IrNb on amorphous HfO2 by r2SCAN with HSE06 band edges (remark: a learned potential made the glass; doubtful) => barrier height Φ_Bp 3.886 eV
crystalline Mo3ZrC4 on amorphous HfO2 with 7 O/nm² between them by r2SCAN with HSE06 band edges (remark: a learned potential made the glass; doubtful) => barrier height Φ_Bp 3.422 eV
crystalline ReTa on amorphous Al2O3 with 7 O/nm² between them by r2SCAN with HSE06 band edges (remark: a learned potential made the glass; doubtful) => barrier height Φ_Bp 3.231 eV
a-Al2O3 covered by crystalline Ag, interfacial oxygen 2 nm⁻² by r2SCAN with HSE06 band edges (remark: a learned potential made the glass; doubtful) => barrier height Φ_Bp 3.135 eV
largely disordered Be3Hf on amorphous ZrO2 with 7 O/nm² between them by r2SCAN with HSE06 band edges (remark: a learned potential made the glass; doubtful) => barrier height Φ_Bp 4.327 eV
a-ZrO2 covered by crystalline HfNbN2, interfacial oxygen 7 nm⁻² by r2SCAN with HSE06 band edges (remark: a learned potential made the glass; doubtful) => barrier height Φ_Bp 3.317 eV
crystalline HfTaN2 on amorphous HfO2 by r2SCAN with HSE06 band edges (remark: a learned potential made the glass; doubtful) => barrier height Φ_Bp 3.882 eV
monoclinic Nb2Se3(10-1)/rhombohedral Bi2Se3(0001) stack by r2SCAN+rVV10 with HSE06 band edges (remark: this method failed a lab check: a barrier's change between two metals on one substrate) => barrier height Φ_Bp 0.95 eV